DFT results

formula & symmetry & theory & remark & result \\
\hline
Fe3Mo2O9 & P21 & r2SCAN+U & - & net magnetization 0.1 Bohr magnetons per atom \\
Hf2Ti3C4 & C2/m & r2SCAN+DMFT at 600 K with a fixed double counting, paramagnetic & - & DMFT gap in the paramagnetic phase 0.0 eV; DMFT mass enhancement 1.06; DMFT Sommerfeld coefficient C_el/T per formula unit 5.6 mJ/(mol K²); maximum DMFT instantaneous local moment √⟨m_z²⟩ 1.50 μB; largest long-lived local moment along one axis in paramagnetic DMFT 0.08 μB \\
MnTc3O8(11-1) slab & No. 12 & r2SCAN & - & surface energy 1.6 J/m2 \\
AlTaSiO6 & No. 109 & HSE06 & - & elastic modulus E at the HSE06 level 391 GPa; shear modulus (HSE06) 156 GPa; bulk modulus 263 GPa \\
Ce2CoSe4 & P21 & HSE06 & - & calculated E_g^dir 2.30 eV \\
Rb2ZnCr2Se4 & P42/nnm & a test of r2SCAN+rVV10's magnetic order (no splitting calculated) & not an altermagnet & HSE06 mean altermagnetic band splitting 0.000 eV \\
Zn2InCrS5 & No. 156 & r2SCAN+rVV10 & - & mean atomic volume 20 Å³ per atom \\
Ni2TeS2 & P-3 & r2SCAN+rVV10 & - & mean atomic volume 17 Å³ per atom \\
TiWB2 & No. 26 & PBEsol & - & net magnetization 0.0 Bohr magnetons per atom \\
alpha-AlF3 & R-3c & r2SCAN & - & rigidity modulus 69.5 GPa; E 140 GPa \\
FeSnAs & No. 129 & r2SCAN+rVV10 & - & mean atomic volume 20 Å³ per atom \\
HfV & No. 166 & r2SCAN & - & net magnetization 0.1 Bohr magnetons per atom \\